formula	symmetry	theory	enthalpy of formation [eV per atom]	experiment
SrNi4O8	R-3m	r²SCAN+U	-1.3	-
Os8Ir	I4/mmm	r²SCAN	0.7	-
BaW3O10	P2_1/c	r²SCANh	-2.5	-
KPd3Tl2	P6/mmm	r²SCAN	-0.2	-
NdSeF	P4/nmm	r²SCAN+D4	-3.3	-
NbV2S	Cmcm	r²SCAN	-0.6	-
TbAgOS	P4/nmm	r²SCAN	-2.2	-
V2O5 (vanadium(V) oxide)	Pmmn	HSE06	-2.4	formation enthalpy = -373 kcal/mol (298 K)
MgNi4Al8	I4/mmm	r²SCAN	-0.5	-
Sc3Rh4Cu	R-3m	r²SCAN	-0.8	-
Sr3AlN3	P6_3/m	r²SCAN	-1.0	-
CaCu2Au4	I4/mmm	r²SCAN	-0.3	-